{"formula": "Ca5Si3", "sg": "I4/mcm", "xc": "DFT-PBE", "density [g/cm³]": 2.190, "mean distance to the nearest neighbour [Å]": 2.927, "lattice constant a [Å]": 7.638, "lattice constant c [Å]": 14.80, "mean distance from the Ca site to its first shell of neighbours [Å]": 3.134, "observed": "density 2.22 g/cm³ (Cr5B3 type, single crystal, X-ray density), a = 7.64 Å (Cr5B3 type, single crystal)"}
{"formula": "LuZrNO2", "sg": "Pmma", "xc": "DFT-r2SCAN", "density [g/cm³]": 7.495, "mean distance to the nearest neighbour [Å]": 2.084, "lattice constant a [Å]": 5.972, "lattice constant b [Å]": 3.836, "lattice constant c [Å]": 6.039, "mean distance from the Lu site to its first shell of neighbours [Å]": 2.123}
{"formula": "CaSrTi2O6", "sg": "P4/mmm", "xc": "DFT-PBEsol", "density [g/cm³]": 4.561, "mean distance to the nearest neighbour [Å]": 2.096, "lattice constant a [Å]": 5.480, "lattice constant c [Å]": 3.873, "mean distance from the Ca site to its 12 nearest neighbours [Å]": 2.731}
{"formula": "AuMn", "sg": "P4/nmm", "xc": "DFT-PBEsol", "remark": "not the ground state", "density [g/cm³]": 13.60, "mean distance to the nearest neighbour [Å]": 2.653, "lattice constant a [Å]": 3.284, "lattice constant c [Å]": 5.705, "mean distance from the Mn site to its 12 nearest neighbours [Å]": 2.825}
{"formula": "Lu3NbO7", "sg": "Cmmm", "xc": "DFT-r2SCAN", "density [g/cm³]": 8.501, "mean distance to the nearest neighbour [Å]": 2.073, "lattice constant a [Å]": 7.274, "lattice constant b [Å]": 10.40, "lattice constant c [Å]": 3.768, "mean distance from the Lu site to its first shell of neighbours [Å]": 2.331}
{"formula": "CuCd", "sg": "Pm-3m", "case": "(001) biaxial strain, ε = +1%", "xc": "DFT-r2SCAN", "density [g/cm³]": 9.274, "mean distance to the nearest neighbour [Å]": 2.736, "shortest distance from Cu to its first shell of neighbours [Å]": 2.736, "longest distance from Cu to its first shell of neighbours [Å]": 2.736, "strain normal to the (001) plane [%]": -1.554}
{"formula": "RuSi", "sg": "P6_3/mmc", "case": "relaxed from the NiAs structure type", "xc": "DFT-r2SCAN", "density [g/cm³]": 7.585, "mean distance to the nearest neighbour [Å]": 2.422, "lattice constant a [Å]": 3.318, "lattice constant c [Å]": 5.931, "shortest distance from Ru to another atom [Å]": 2.422, "observed": "RuSi (FeSi type, P213): density 8.25 g/cm³"}
{"formula": "HfSnO4", "sg": "Pnc2", "xc": "DFT-PBEsol", "density [g/cm³]": 8.332, "mean distance to the nearest neighbour [Å]": 2.030, "lattice constant a [Å]": 5.208, "lattice constant b [Å]": 4.860, "lattice constant c [Å]": 5.689, "mean distance from the Sn site to its 7 nearest neighbours [Å]": 2.253}
{"formula": "Th2AlAu3", "sg": "P-6m2", "xc": "DFT-r2SCAN", "density [g/cm³]": 13.11, "mean distance to the nearest neighbour [Å]": 2.882, "lattice constant a [Å]": 4.723, "lattice constant c [Å]": 7.096, "mean distance from the Al site to its 3 nearest neighbours [Å]": 2.727}
{"formula": "AuNaTe4", "sg": "P2/c", "xc": "DFT-r2SCAN", "density [g/cm³]": 6.039, "mean distance to the nearest neighbour [Å]": 2.757, "lattice constant a [Å]": 9.393, "lattice constant b [Å]": 4.777, "lattice constant c [Å]": 10.26, "β of the conventional cell [°]": 119.3}
{"formula": "MnPtPdNi", "sg": "Pmmm", "xc": "DFT-PBE", "density [g/cm³]": 12.40, "mean distance to the nearest neighbour [Å]": 2.677, "lattice constant a [Å]": 3.714, "lattice constant b [Å]": 3.856, "lattice constant c [Å]": 3.883, "mean distance from the Pt site to its 12 nearest neighbours [Å]": 2.700}
{"formula": "W2Nb2SeTe7", "sg": "P3m1", "xc": "rev-vdW-DF2", "density [g/cm³]": 8.321, "mean distance to the nearest neighbour [Å]": 2.741, "lattice constant a [Å]": 3.561, "lattice constant c [Å]": 27.72, "mean distance from the Nb site to its 6 nearest neighbours [Å]": 2.790}